DFT-r2SCAN gives Ni-doped Σ9 (221)[1-10] symmetric tilt grain boundary of fcc Ag (solute coverage of one atom per 0.76 nm²) (remark: this method missed its lab check) an energy change on moving the solute from a substitutional site in bulk Ag to the most stable segregation site of -0.05 eV.